compound; case; theory; remark; electron affinity [eV]
AsBrZr; 2D slab, +4% biaxial strain in its plane; GGA-PBE; doubtful; 4.56
S8SnTi2Zr; 2D slab, +4% biaxial strain in its plane; MS2; -; 5.76
BiInSe3; 2D slab; GGA-PBEsol; doubtful; 4.62
PS3Si; 2D slab; SCAN; -; 3.98
MoSe4W; 2D slab, +2.4% biaxial strain in its plane; GGA-PBE; -; 3.93
Sn2ZnO3; sheet, +4% biaxial strain in its plane; vdW-DF-C09; doubtful: it relaxed to a cell whose proportions differ from the given one's by over 8%; 2.60
InS (indium(II) sulfide); 2D slab; r²SCAN; -; 4.44
GeSb2STe3; sheet, +3% uniaxial strain in its plane, at right angles to a shortest lattice vector, other dimensions held; r²SCAN; doubtful; 4.74
SnO2 (tin(IV) oxide); 2D slab, -1% uniaxial strain in its plane, at right angles to a shortest lattice vector; HSE; -; 5.14
SSb4Se5; 2D slab, +0.8% uniaxial strain in its plane, at right angles to a shortest lattice vector; GGA-PBEsol; -; 4.75
WMoO6; sheet; GGA-PBE; doubtful; 7.90
MoS2Te2W; 2D slab; rev-vdW-DF2; -; 3.87
InTe (indium(II) telluride); 2D slab; PBE+D3(BJ); -; 3.50
BNO2; 2D slab, +1% uniaxial strain in its plane, at right angles to a shortest lattice vector; rev-vdW-DF2; doubtful; 7.39
Sb2Te3 (antimony tritelluride); 2D slab; GGA-PBE; -; 4.03
InOCl; sheet, +2.4% biaxial strain in its plane; optB88-vdW; -; 5.74
BiSbSnTe4; 2D slab, +3% biaxial strain in its plane; HSE06@PBE; -; 4.58
CdSe (cadmium(II) selenide); 2D slab; HSE06@PBE; -; 4.47
BiSb3Te6; 2D slab, +1% biaxial strain in its plane; PBEsol+D3(BJ); -; 4.48
WSeS (tungsten sulfide selenide); 2D slab; GGA-PBEsol; doubtful; 3.29
PTeAsSe2; sheet; HSE; doubtful: the step to a band edge, which was taken from another method's bands, may not hold here; 4.56
Mo2S3Se; 2D slab, +2% biaxial strain in its plane; GGA-PBE; doubtful; 4.69
MoS4W; 2D slab, -1% uniaxial strain in its plane, at right angles to a shortest lattice vector; GGA-PBEsol; -; 4.01
Mo2SeTe3; 2D slab; MS2; doubtful; 4.11
AlAs2Br2Nb; 2D slab; r²SCAN; doubtful; 4.97
B2InN3; 2D slab, +3% uniaxial strain in its plane, at right angles to a shortest lattice vector, other dimensions held; LAK; -; 1.92
HfPtS2Te2; 2D slab, +3% uniaxial strain in its plane, at right angles to a shortest lattice vector; GGA-PBEsol; doubtful; 3.87
ZrS2 (zirconium disulphide); 2D slab; HSEsol; -; 5.11
Hf2S6Ti; 2D slab; GGA-PBE; -; 5.79
BrINbO; 2D slab, -1.5% biaxial strain in its plane; HSE06@PBE; -; 3.92
Ga2S3Sb2SeTe2; 2D slab; GGA-PBE; doubtful; 3.98
AlGaSe2Te2Tl2; 2D slab; SCAN; doubtful; 4.76